First-principles data

amorphous multicomponent oxide with In, Ga and Zn cations in a mole ratio of 1:1:2, Zn atom (neighbours O at 1.86, 1.87 and 1.97 Å; nearest metal Ga at 2.89 Å; 2.34 Å from the defect) at an O vacancy (charge +1; the missing O was bonded to 2 Ga and 1 Zn; nearest metals Ga at 1.9 Å, Zn at 2.3 Å, Ga at 2.4 Å, Zn at 3.1 Å and Ga at 3.5 Å) by r2SCAN (remark: a learned potential made the glass; this form is never the stable one in HSE06) => s contribution to the local spin moment in the PAW sphere 0.009 electrons, on-site p spin magnetisation within the PAW radius 0.024 electrons, l = 2 spin population in the atom's PAW augmentation sphere 0.024 electrons
surface reaction Al(CH3CH(CH2)CH3)2(ads) + TiI4(ads) → Al(CH3CH(CH2)CH3)2I(ads) + TiI3(ads) on Al-terminated Al3Ti(110) by RPBE//rev-vdW-DF2 (remark: this method puts whole depositions too far uphill) => ΔEr (each adsorbed species calculated separately) 0.14 eV
rutile (TiO2), nickel incorporated on the titanium sublattice, charge +2, spin 1, about Cs symmetry, nucleus: Ni with 6 O at 1.85 to 1.87 Å, part of the defect, 1.86 Å from the atom with the most spin by PBEsol on HSE06 geometries (remark: transition-metal guests' couplings missed their lab check; a lower, rearranged state exists; the ground state is unsure; not a gapped ground state in this method; much of the isotropic part may be the PAW potential's error; the orbital term is left out, and may be large) => Fermi contact term for ⁶¹Ni 14.3 MHz
substitutional hydrogen on an oxygen site, H_O, in amorphous indium silicon zinc oxide (In:Si:Zn = 3:1:2), EF − E_CBM = 0, vs. ½O2 and ½H2 by HSE06 (remark: a learned potential made the glass; not checked against measurements; some of its traps are shallow in r2SCAN, and may ionise in a larger cell; at some sites another trap is over 1 eV lower) => formation energy standard deviation among defect sites, charge -1 0.46 eV
step CH3CH2OH* → CH3CH2O* + H* on DMBD-precovered Ru(0001) (1.3 DMBD/nm²), 1.59 nm² cell, dmbd: 2,3-dimethylbutadiene by harmonic transition-state theory on RPBE//rev-vdW-DF2 (remark: the reactant is unbound in this method, so this means little) => log10 of the forward rate coefficient in s⁻¹ at 200 °C 6.3, log10 of the forward rate coefficient in s⁻¹ at 300 °C 7.5, log10 of the forward rate coefficient in s⁻¹ at 400 °C 8.3
orthorhombic Sb2Se3 (space group Pnma), interstitial Cu by DD-RSH-CAM (remark: this charge state isn't settled) => nearest-neighbour distance dNN of Cu (neighbour: Se), charge +3 2.40 Å, nearest-neighbour distance dNN of Cu (neighbour: Se), charge +1 2.41 Å, nearest-neighbour distance dNN of Cu (neighbour: Se), charge -1 2.36 Å
rutile-phase TiO2 containing 4 Zn and 8 Ta in place of Ti atoms per 12 formula units, lowest-energy config. found, stress = 0, SG P42/mnm, ideal rutile axes a ≤ b by PBEsol (remark: not checked against measurements) => unit-cell dimension a 4.744 Å, unit-cell edge length b 4.744 Å, unit cell parameter c 3.052 Å, Vf.u. 34.34 Å^3
the aqueous cleavage of the Si-Ge bond of SiH-Ge at a corner of a ten-atom cage cut from silicon and capped with H, as on a (111) face, with Si elsewhere (a cluster model of SiGe) by water, 3 further explicit waters, in pure water, associative path by r2SCAN-D4/SMD//B3LYP-D4 (remark: this method missed its lab check; the change with temperature is unreliable; rough, as its top isn't a saddle; ωB97M-V's barriers for Ge and SiGe are far above those from measured etch rates) => per-bond log10 TST rate (rate in s⁻¹) in water alone at T = 80 °C -6.0, per-bond log10 TST rate (rate in s⁻¹) in water alone at T = 160 °C -3.9
TaF adsorbed on Si-terminated TaSi2(10-12) precovered with 3.9 Cl per nm², 1.53 nm² cell by rev-vdW-DF2 (remark: this method missed its lab check on clean surfaces) => E_f [reference phases: Ta(s), HF(g), H2(g)] -1.52 eV, change in adsorption energy relative to the clean surface (positive = weaker binding) 0.10 eV
a-InZnO (In:Zn = 1:3), O vacancy holding one H (charge 0; as H on metal; the missing O was bonded to 4 Zn; nearest metals Zn at 1.9 Å, Zn at 2.1 Å, Zn at 2.1 Å, Zn at 2.7 Å and Zn at 3.3 Å) by r2SCAN (remark: not checked against measurements; a learned potential made the glass; the structure isn't a minimum in HSE06; it may ionize in a larger cell; this form is never the stable one in HSE06) => standard deviation of the full EPR spectrum due to In, Ga and H hyperfine splittings 16.9 mT, residual In, Ga and H hyperfine-induced ESR width without the dominant nucleus (SD of the full spectrum about its centre) 11.6 mT, effective fraction of the ~150-atom cell over which the spin is delocalised (participation ratio) 0.067
adsorbed F atom on Pt(111) by optB88-vdW//rev-vdW-DF2 (remark: the same calculation in rev-vdW-DF2 missed its lab check on binding energies) => G_ads (harmonic), 10 Pa, 200 °C -2.10 eV, G_ads (harmonic), 10 Pa, 300 °C -1.90 eV, G_ads (harmonic), 10 Pa, 400 °C -1.70 eV
zb-ZnS(110) with one H2S per outermost Zn, 1/3 dissociated into SH + H, surface S atom (bonded to 3 Zn; accepting an H bond from N, accepting an H bond from S; 2.0 Å below the adsorbate-free surface's top heavy atom) beside reacted NH3 (turned into NH4 (with H from the slab, with no bond to the surface)), adsorbed at a surface density of 0.82 × 10¹⁴ per cm² by PBEsol ΔSCF on r2SCAN+rVV10 geometries (remark: its lab check passed, but had no case like this; the surface is metastable, as it has a lower form; other products may be lower) => BE(S 2p3/2) relative to E_vac of the surface prior to adsorption (single-line experimental calibration) 166.25 eV, S 2p3/2 chemical shift referenced to the substrate's own S 2p3/2 line -0.23 eV